Computed values

rearranged form of bare monoclinic HfO2(001), then modified (O replaced by 2 Cl: 5.7 per nm²), recoil ejection of HfCl from the surface, kick along the outward normal to the group HfCl as a whole, which has 2 Hf-O and 3 Hf-Cl bonds to the surface and whose Hf lies 2.26 Å below the highest atom, 1.06 nm² cell at 0 K, one trajectory after a recoil of 10.42 eV, the departing fragment being the kicked atoms with any ligands that hung on them, less any that have broken away
functional: r2SCAN molecular dynamics
remark: may be off, as the trajectory didn't conserve energy well
kinetic energy associated with the fragment's normal velocity at 344.74 fs: 0.35 eV
kinetic energy associated with the fragment's normal velocity at 553.18 fs: 0.05 eV
kinetic energy associated with the fragment's normal velocity at 734.17 fs: 0.29 eV
kinetic energy associated with the fragment's normal velocity at 863.11 fs: 0.13 eV
kinetic energy associated with the fragment's normal velocity at 960.09 fs: 0.37 eV